First-principles data

When the etch step (*O)3Si(OH) + HF(g) → (*O)3SiF + H2O(g) (HF replacing OH, with a neighbouring group of the surface as the proton's relay) on hydroxylated α-cristobalite SiO<sub>2</sub>(101) surface with a single-silanol density of 4.9 OH/nm² (in-plane supercell area: 1.63 nm2) is calculated with RPBE//r²SCAN+rVV10 (remark: not checked against measurements), the initial-state adsorption energy E<sub>ads</sub> (negative values indicate binding) is -0.40 eV, the net reaction energy including product desorption, relative to the separated reactants is -0.38 eV, the reaction energy from the separated reactants to the separated products, at the best site found is -0.43 eV, the reaction energy from the separated reactants to the adsorbed products, before desorption is -0.36 eV and the desorption energy of the product molecule is -0.02 eV. We ran HSE06-D3(BJ)//r²SCAN+rVV10 with a ωB97M-V cluster correction on the etch step (*Ge)3GeH + CF2(g) → (*Ge)2GeH-CF2-*Ge (CF2 inserting into the Ge-Ge back bond) on Ge(111), with one H on each top Ge atom (1.25 nm² cell) (remark: not checked against measurements) and found that its binding energy of the reactant to the surface (negative if bound) is -0.12 eV and its energy of reaction (infinitely separated reactants to product) is -0.77 eV. When the reaction SnCl2(g) → SnCl2* (addition to dangling bonds; the Sn atom bridges the two sites) at two bonded surface atoms (bare Si and bare Si) on otherwise H-terminated Si(110) (1.25 nm² simulation cell) is calculated with HSE06-D3(BJ)//r²SCAN+rVV10 with a ωB97M-V cluster correction (remark: not checked against measurements; one of the step's bonds has already formed), the binding energy before reaction (negative if bound) is -1.00 eV. When the reaction PH2C(CH3)3(g) → PHC(CH3)3* + H* (dissociative adsorption; PHC(CH3)3 goes to the In atom and H to the P atom) at two bonded surface atoms (bare In and bare P) on clean InP(110) (1.47 nm² cell) is calculated with r²SCAN+rVV10 (remark: not checked against measurements), the initial-state adsorption energy ΔE<sub>ads</sub> (negative if energetically favourable) is -1.17 eV and the energy change on forming the product from the separated reactants is -0.89 eV. We ran RPBE//r²SCAN+rVV10 on the reaction N-AlCl2* + NH3 → N-AlCl(NH2)* + HCl (co-reactant's ligand exchange; following N-H* + AlCl3 → N-AlCl2* + HCl; the grafted Al is bonded to one N and two NH2 of the surface) on β-Si<sub>3</sub>N<sub>4</sub> (0001) surface with NH<sub>2</sub> and NH densities of 6.0 and 6.0 nm⁻², respectively (1.50 nm² simulation cell) (remark: not checked against measurements) and found that its binding energy before reaction (negative if bound) is -0.16 eV, its overall reaction energy, from separated reactants to separated products is 1.21 eV, its reaction energy at the most stable site found, from separated reactants to separated products is 0.90 eV, its reaction energy from separated reactants to adsorbed products, before desorption is 0.36 eV and its desorption energy E<sub>des</sub> (gaseous product) is 0.86 eV. When the ligand transfer Cl* + H(Me2amd) → Me2amd* + HCl (Me2amd = N,N'-dimethylacetamidinate), which hands Me2amd to a top Cu atom (originally bonded to 3 Cl) on CuCl surface with (110) orientation (in-plane supercell area: 1.60 nm2) is calculated with HSE06-D3(BJ)//r²SCAN+rVV10 (remark: not checked against measurements; the whole slab distorted, so it may not be the real surface), the initial-state adsorption energy E<sub>ads</sub> (negative values indicate binding) is -1.33 eV, the reaction energy from the separated reactants to the adsorbed products, before desorption is 0.41 eV and the E<sub>rxn</sub> for the most stable form of the surface found, isolated reactants to isolated products is 0.28 eV. We ran RPBE//r²SCAN+rVV10 on the reaction PH3(g) → PH2* + H* (dissociative adsorption) at the two atoms of one dimer (bare Si and bare Si) on clean Si(001)-2x1, one subsurface P just under the site (2.36 nm² simulation cell) (remark: not checked against measurements; the adsorbed state is at another site) and found that its binding energy before reaction (negative if bound) is -0.70 eV. When the reaction BH3(g) → BH2* + H* (dissociative adsorption; BH2 goes to the Sn atom and H to the Si atom) at the two atoms of one dimer (bare Si and bare Sn) on clean Si(001)-2×1 (2.36 nm² cell) is calculated with rev-vdW-DF2//r²SCAN+rVV10 (remark: not checked against measurements), the binding energy before reaction (negative if bound) is -1.47 eV and the E<sub>rxn</sub> (product vs. separated reactants) is -1.45 eV.